Computed values

Task: estimate the DFT-r2SCAN result for alpha-BiO5PbV.
Answer: highest polar longitudinal frequency 896 cm-1